Relaxed structures from a DFT study of interstitial C near the interface of SiO2 on 4H-SiC(1-100)

They can include metastable forms and reference structures, such as a clean host or a free molecule. Learned potentials proposed many of the starting structures, and made any amorphous part.

A periodic cell (C161H8O138Si224, charge -2), relaxed in HSE06:
531
Lattice="12.3112 10.0772 0 -12.3112 10.0772 0 -0.1149 0.7693 25.09" pbc="T T T"
C -7.709 7.195 0.143
Si -4.685 5.169 0.201
Si 4.511 5.299 0.202
C -4.542 7.076 0.191
C 4.581 7.198 0.25
H -9.278 10.048 0.182
H 3.035 10.025 0.205
Si 4.515 15.362 0.177
C 1.469 17.281 0.218
Si 1.474 5.307 0.341
C 1.477 7.193 0.28
Si -1.638 15.307 0.294
Si 1.446 15.391 0.301
C -1.65 17.208 0.309
Si -1.566 5.157 0.392
C -1.571 7.045 0.396
C 7.701 7.402 0.393
Si -6.152 7.772 1.047
C -6.252 14.65 1.015
Si 3.021 2.803 1.149
Si -9.272 7.774 1.11
Si 3.007 12.88 1.129
C -3.205 14.603 1.063
C -0.06 14.651 1.145
C 6.066 14.662 1.057
Si -0.08 17.867 1.133
Si -0.01 2.679 1.184
C -3.165 4.563 1.165
C -0.013 4.559 1.208
C 3.019 4.69 1.216
Si -3.104 7.763 1.211
Si -0.037 7.77 1.213
Si 3.042 7.773 1.176
Si 6.112 7.779 1.192
Si 9.218 7.923 1.199
C -9.272 9.642 1.202
C -6.153 9.649 1.177
C -0.088 9.647 1.22
C 3.03 9.646 1.236
C -3.128 9.653 1.205
C 6.146 9.678 1.24
Si -6.243 12.768 1.152
Si -3.13 12.782 1.227
Si -0.047 12.76 1.153
Si 6.086 12.772 1.152
C 3.012 14.773 1.181
C -0.076 19.752 1.206
Si -3.128 2.719 1.257
C 9.233 9.79 1.252
Si -10.816 10.287 2.046
Si -7.727 10.286 2.031
C -7.775 12.182 2.031
C 1.503 12.189 2.032
C 4.529 12.203 2.02
C -1.553 2.135 2.103
C 1.528 2.103 2.054
Si -4.657 10.274 2.099
Si -1.598 10.275 2.112
Si 1.483 10.293 2.057
Si 4.577 10.304 2.058
Si 7.662 10.305 2.125
Si 10.75 10.33 2.132
C -4.691 12.166 2.07
C -1.579 12.165 2.082
C 7.622 12.197 2.094
Si 6.108 5.237 2.85
Si -3.171 15.323 2.835
Si -6.212 5.226 2.877
Si -3.14 5.229 2.938
C -6.17 7.124 2.853
Si -0.06 15.302 2.915
Si 3.026 15.344 2.94
C -3.129 17.23 2.938
C -0.051 17.204 2.912
C 3.04 17.231 2.907
Si -0.034 5.219 2.973
Si 3.035 5.266 2.971
C -3.113 7.121 2.965
C -0.038 7.117 2.974
C 6.094 7.13 2.962
C 3.03 7.153 2.966
Si 1.507 2.72 3.831
C -4.68 4.612 3.817
C -1.592 4.615 3.842
C 4.581 4.611 3.808
Si -4.659 7.747 3.815
Si -7.72 7.762 3.774
Si 4.572 7.766 3.841
Si 7.648 7.752 3.827
C -10.818 9.649 3.826
C -7.724 9.649 3.812
C 1.484 9.655 3.841
C 4.574 9.66 3.841
Si -7.75 12.801 3.808
Si -4.67 12.803 3.819
Si -1.588 12.807 3.827
Si 1.492 12.806 3.811
Si 4.553 12.804 3.803
Si 7.64 12.803 3.844
C -4.676 14.69 3.783
C -1.617 14.694 3.784
C 1.486 14.695 3.828
C 4.569 14.695 3.806
Si -1.585 17.828 3.819
Si 1.49 17.838 3.801
Si -1.571 2.732 3.855
C 1.502 4.609 3.866
Si -1.576 7.747 3.852
Si 1.497 7.764 3.851
C -4.654 9.633 3.857
C -1.587 9.634 3.87
C 7.66 9.646 3.876
C 10.738 9.646 3.873
Si -0.035 0.198 4.731
C -0.034 2.097 4.726
Si -9.272 10.271 4.699
Si -6.196 10.277 4.708
Si -3.12 10.275 4.737
Si -0.046 10.281 4.73
Si 3.03 10.28 4.715
Si 6.112 10.279 4.722
Si 9.2 10.276 4.743
C -9.274 12.167 4.712
C -6.205 12.17 4.694
C -3.124 12.171 4.716
C -0.048 12.179 4.71
C 3.023 12.177 4.703
C 6.096 12.174 4.699
C 9.194 12.175 4.727
Si -4.664 5.239 5.592
Si -1.583 5.242 5.611
Si 1.496 5.239 5.631
Si 4.581 5.239 5.585
C -7.724 7.135 5.567
C -4.654 7.13 5.595
C -1.576 7.13 5.626
C 1.497 7.134 5.633
C 4.573 7.134 5.618
C 7.66 7.131 5.606
Si -4.661 15.318 5.567
Si -1.594 15.318 5.567
Si 1.488 15.317 5.6
Si 4.575 15.316 5.578
C -1.575 17.208 5.601
C 1.498 17.211 5.593
Si -0.042 2.718 6.491
Si 3.034 2.715 6.475
C -3.118 4.607 6.49
C -0.053 4.608 6.511
C 3.045 4.605 6.503
Si -6.19 7.756 6.468
Si -3.115 7.756 6.494
Si -0.043 7.756 6.515
Si 3.041 7.753 6.509
Si 6.124 7.754 6.484
Si 9.201 7.753 6.489
C -9.273 9.64 6.479
C -6.189 9.643 6.481
C -3.108 9.644 6.509
C -0.042 9.644 6.507
C 3.031 9.643 6.496
C 6.121 9.643 6.494
C 9.208 9.643 6.513
Si -6.194 12.793 6.455
Si -3.113 12.796 6.484
Si -0.05 12.798 6.478
Si 3.026 12.795 6.468
Si 6.111 12.792 6.46
Si 9.2 12.794 6.495
C -6.196 14.68 6.461
C -3.117 14.684 6.471
C -0.061 14.687 6.483
C 3.037 14.686 6.487
C 6.106 14.68 6.465
Si -0.042 17.829 6.491
Si 3.046 17.828 6.47
C -0.035 19.717 6.504
Si -7.73 10.269 7.35
C -7.729 12.164 7.326
C 4.573 12.164 7.326
C -1.569 2.097 7.4
C 1.489 2.087 7.363
Si -10.811 10.27 7.374
Si -4.649 10.274 7.368
Si -1.57 10.278 7.399
Si 1.493 10.273 7.383
Si 4.577 10.268 7.36
Si 7.665 10.271 7.373
Si 10.746 10.274 7.397
C -4.656 12.167 7.35
C -1.573 12.176 7.394
C 1.481 12.168 7.357
C 7.653 12.166 7.353
C -6.175 7.124 8.237
Si -6.193 15.309 8.228
Si -3.108 15.313 8.249
Si 6.113 15.309 8.228
Si -3.11 5.236 8.264
Si -0.057 5.233 8.289
Si 3.048 5.23 8.286
C -3.107 7.129 8.27
C -0.045 7.126 8.299
C 3.05 7.124 8.292
C 6.139 7.123 8.253
Si -0.06 15.31 8.266
Si 3.043 15.307 8.27
C -3.103 17.205 8.266
C -0.043 17.202 8.279
C 3.054 17.201 8.26
Si 1.482 2.703 9.127
C -4.664 4.601 9.092
Si -7.697 7.737 9.131
Si -4.644 7.754 9.143
Si 7.673 7.753 9.149
C -7.72 9.621 9.115
C -4.636 9.639 9.14
C 4.59 9.621 9.126
C 7.678 9.639 9.145
Si -7.722 12.788 9.075
Si -4.653 12.791 9.114
Si 1.477 12.78 9.122
Si 4.583 12.787 9.074
Si 7.656 12.79 9.116
C -4.658 14.678 9.089
C 1.479 14.67 9.137
Si 1.507 17.824 9.143
Si -1.565 2.718 9.184
C -1.591 4.61 9.213
C 1.484 4.593 9.154
C 4.606 4.599 9.166
Si 1.504 7.748 9.167
Si 4.617 7.737 9.15
Si -1.587 7.755 9.185
C -10.813 9.634 9.153
C -1.558 9.644 9.18
C 1.494 9.634 9.163
C 10.756 9.642 9.176
Si -1.566 12.796 9.18
C -1.59 14.687 9.202
C 4.599 14.676 9.158
Si -1.584 17.83 9.178
C -9.263 12.128 9.908
C 3.043 12.126 9.907
C 6.102 12.151 9.949
Si -9.254 10.231 10
Si 3.054 10.229 10.012
Si -6.186 10.268 9.984
Si -3.099 10.279 10.041
Si 6.126 10.267 9.989
Si 9.216 10.277 10.043
C -6.206 12.15 9.95
C -3.121 12.161 10.013
C 9.19 12.16 10.014
C -0.019 2.099 10.106
Si -0.024 10.272 10.093
C -0.021 12.176 10.107
Si -0.024 20.349 10.083
Si -4.666 5.236 10.835
Si -4.662 15.313 10.834
Si 1.48 5.236 10.92
C -7.647 7.114 10.915
C -4.634 7.136 10.923
C 1.514 7.126 10.945
C 4.667 7.115 10.935
C 7.682 7.135 10.932
Si 1.478 15.312 10.903
C 1.516 17.203 10.921
Si 4.65 5.221 10.976
Si -1.597 5.257 11.016
C -1.602 7.152 10.988
Si -1.596 15.334 11.007
Si 4.644 15.297 10.966
C -1.6 17.229 10.984
Si -9.276 12.779 11.604
Si 3.03 12.772 11.604
C 3.035 4.59 11.738
C -6.173 9.678 11.749
Si -6.243 12.752 11.701
Si 6.065 12.753 11.699
C 3.029 14.662 11.726
C -3.194 4.564 11.774
Si 3.112 7.697 11.778
Si -6.138 7.804 11.816
Si -0.037 7.756 11.819
Si 6.181 7.807 11.832
C -9.234 9.569 11.778
C 3.077 9.569 11.794
C -3.089 9.697 11.83
C 6.141 9.68 11.754
C 9.226 9.698 11.831
Si -3.103 12.76 11.783
Si 9.208 12.762 11.783
C -6.101 14.624 11.844
C -3.191 14.639 11.773
C 6.204 14.626 11.842
Si -0.031 17.838 11.8
Si 3.11 17.774 11.756
Si -0.015 2.749 11.92
C -0.048 4.644 11.923
Si -3.139 7.821 11.854
C -0.011 9.621 11.896
Si -0.014 12.825 11.921
C -0.045 14.722 11.912
Si -3.135 17.899 11.865
C -0.012 19.702 11.881
C 1.616 2.05 12.648
Si -7.719 10.28 12.636
Si 4.597 10.28 12.644
C -7.796 12.169 12.578
C -4.708 12.194 12.624
C 4.513 12.17 12.576
C 7.601 12.197 12.62
C -1.578 2.085 12.707
Si -10.732 10.22 12.684
Si 1.583 10.209 12.717
Si -4.663 10.327 12.662
Si 7.652 10.331 12.661
C 1.615 12.121 12.659
C -1.578 12.16 12.709
Si -1.545 10.287 12.789
Si 10.769 10.289 12.791
O -3.618 4.936 13.127
O -3.613 15.017 13.125
O 3.283 6.928 13.232
O 3.286 17 13.205
O -0.103 7.081 13.313
O -0.079 17.171 13.296
Si 2.992 5.337 13.444
O -5.924 7.495 13.441
Si 2.991 15.411 13.427
O 6.399 7.51 13.456
O -3.335 7.556 13.479
Si -5.153 14.521 13.505
Si 7.153 14.518 13.502
O -3.33 17.645 13.492
Si 0.079 5.488 13.614
Si 0.085 15.577 13.597
H -1.646 2.476 13.731
H -1.648 12.551 13.732
O 2.124 2.526 13.928
O 2.126 12.612 13.931
O -4.994 12.909 13.86
O 7.31 12.907 13.858
H -7.676 9.826 14.039
H 4.644 9.833 14.049
Si -8.546 12.853 14.116
Si 3.768 12.858 14.114
O 1.566 5.251 14.178
O -10.534 9.717 14.211
O -4.7 9.707 14.173
O 1.791 9.688 14.243
O 7.621 9.728 14.174
O 1.569 15.331 14.169
O 4 4.399 14.312
Si -4.646 8.079 14.311
Si 7.674 8.101 14.335
O 4.005 14.483 14.299
O -1.468 9.811 14.355
O 10.859 9.827 14.36
O -0.898 5.025 14.81
O -5.667 5.112 14.839
O -0.904 15.133 14.785
O -5.678 15.19 14.834
O -8.099 12.151 15.471
O 4.215 12.157 15.467
Si 1.827 8.975 15.706
O 2.857 17.804 15.718
Si 1.82 19.06 15.65
O 2.833 7.7 15.837
O -4.617 7.77 15.893
O 7.694 7.822 15.919
O 0.288 8.508 15.948
Si -1.081 9.377 15.875
O 0.298 18.578 15.92
Si -1.075 19.448 15.88
Si -0.926 4.614 16.378
O -1.246 13.143 16.43
Si -0.931 14.729 16.353
Si -6.163 15.224 16.376
Si 6.153 15.209 16.375
O -1.245 3.032 16.475
O -7.178 6.389 16.468
O 5.13 6.396 16.466
O -2.299 8.601 16.563
O -2.279 18.655 16.557
O -9.97 10.063 16.75
Si -8.272 7.506 16.82
O 2.338 10.066 16.796
O 11.549 10.638 16.811
O -0.781 10.664 16.777
Si 4.064 7.515 16.912
Si -8.067 12.891 16.913
Si 4.235 12.891 16.911
O -6.783 13.839 16.938
O 5.525 13.837 16.939
O 2.999 3.819 17.11
O 0.498 4.867 17.138
O -2.131 5.388 17.094
O -7.63 9 17.075
O 4.691 9.028 17.078
O 3.003 13.921 17.09
O 0.5 14.973 17.107
O -2.127 15.507 17.071
O -4.822 5.202 17.225
Si -3.744 8.272 17.202
Si 8.581 8.322 17.233
O -4.815 15.298 17.201
Si -0.564 12.08 17.442
Si -0.566 1.971 17.496
O 0.988 2.365 17.698
Si -8.662 10.115 17.718
O 0.987 12.469 17.655
Si 3.662 10.117 17.764
Si 1.574 13.97 17.818
Si 1.576 3.867 17.851
O -4.469 9.542 17.929
O 7.955 9.648 17.936
O -8.071 11.613 17.911
O 4.225 11.635 17.921
Si -3.462 5.465 18.007
Si -3.46 15.564 17.99
O 3.294 17.166 18.198
O -3.588 7.074 18.309
O 3.451 7.106 18.343
O -3.586 17.17 18.312
O -1.199 12.183 18.908
O -1.197 2.078 18.963
O -3.353 14.349 19.07
O -3.38 4.334 19.166
O -9.041 9.555 19.19
O 3.316 9.581 19.238
O 1.844 4.258 19.387
O 1.835 14.357 19.359
Si -8.863 7.974 19.55
Si -4.201 10.1 19.456
Si 8.093 10.159 19.524
O -2.63 9.685 19.593
O -4.343 11.742 19.637
Si 3.592 8.023 19.705
O 9.661 9.758 19.731
O 7.973 11.852 19.766
O -7.35 7.732 20.044
O -0.24 18.368 20.075
Si -3.73 13.204 20.196
O 5.034 7.852 20.303
O -0.469 8.161 20.337
Si 8.617 13.281 20.329
O 7 9.336 20.354
O 2.253 7.624 20.547
O -5.194 9.249 20.468
Si -0.992 12.218 20.514
Si -0.982 2.092 20.575
O 2.306 17.601 20.561
Si -1.537 9.33 20.73
Si -1.461 19.313 20.703
Si 1.242 4.312 20.887
Si 1.223 14.427 20.855
O 0.228 3.064 21.041
O 0.497 5.749 21.04
O -0.72 10.704 21.029
O -2.401 12.788 21.035
O 0.195 13.186 21.01
O 0.463 15.854 20.992
Si 0.748 17.458 20.997
O -2.346 2.77 21.113
Si 0.765 7.355 21.077
Si -6.135 8.032 21.057
O 11.577 10.665 21.107
O 6.765 6.366 21.248
O -4.652 13.993 21.243
O -5.335 6.641 21.285
Si 6.447 8.023 21.361
O 7.846 14.229 21.451
O -2.099 18.377 21.773
O -2.53 8.918 21.933
O 2.437 14.223 21.945
O 2.449 4.124 21.982
Si -4.617 15.413 22.081
Si -4.461 5.607 22.189
O -3.18 16.14 22.329
O -3.032 6.399 22.384
O 7.797 8.344 22.387
O -6.852 8.34 22.47
O 0.658 18.012 22.508
O 0.676 7.89 22.593
O 5.389 8.172 22.642
Si -3.132 17.735 22.931
Si -2.89 7.873 23.077
O -9.379 9.007 23.131
O 2.933 9.034 23.23
Si 2.734 4.521 23.521
Si 2.732 14.594 23.493
Si -7.839 8.924 23.592
O -5.102 14.899 23.58
Si 1.389 18.894 23.621
O -4.966 5.443 23.735
Si 1.407 8.804 23.686
Si 4.483 8.896 23.681
O -11.551 10.331 23.704
O 0.733 10.301 23.712
O -7.325 10.473 23.734
O 4.055 5.453 23.788
O 5.007 10.457 23.779
O 4.086 15.496 23.761
O 1.436 5.415 23.942
O -4.277 8.229 23.905
O -1.835 10.923 23.916
O -4.674 10.964 23.892
O 7.668 10.965 23.943
O 10.493 11.018 23.908
O 1.451 15.51 23.899
H -1.605 15.669 23.98
O -1.891 18.334 24.028
H -1.63 5.499 24.076
O -1.639 8.11 24.082
C -4.364 17.384 24.501
Si -0.333 1.073 24.578
O 2.857 3.277 24.6
Si -0.351 11.115 24.589
Si -6.149 11.183 24.574
Si 6.184 11.162 24.613
Si -3.252 11.273 24.625
Si 9.084 11.334 24.646
O 2.84 13.354 24.576
O -0.086 2.69 24.796
O -0.121 12.732 24.781
O -6.409 12.769 24.786
O 5.958 12.78 24.783
O -3.224 12.882 24.834
O 9.073 12.962 24.836
Si -4.875 15.736 24.965
